Simulation summary

| crystal | space group | theory | electron effective mass [mₑ] |
|---|---|---|---|
| CdGeTeO₆ | P-31c | r2SCAN | 0.30 |
| Li₂Sc₂Pd₂PbSn | P-4m2 | r2SCAN | 0.87 |
| RaMg(CO₃)₂ | R-3m | r2SCAN | 0.95 |
| RbYMgTe₃ | Cmcm | r2SCAN+rVV10 | 0.54 |
| C₂₀H₂₀Cl₂MnN₄O₂ | P-1 | r2SCAN+rVV10 | 12.00 |
| NiCoCm₂O₆ | R-3 | r2SCAN+U | 1.30 |
| SrCr(PO₄)₂ | C2/m | r2SCAN+U | 1.40 |
| Cs₂Rb₂HgSb₂ | R-3m | r2SCAN+rVV10 | 0.30 |
| AcFeN2 | P3121 | r2SCAN | 2.50 |
| Sn₂AsP | R3m | r2SCAN+rVV10 | 0.39 |
| Na2Mg(SO4)2·4H2O | P21/c | r2SCAN | 0.53 |
| Na₂OsO₅(O₂) | P2₁ | r2SCAN | 9.50 |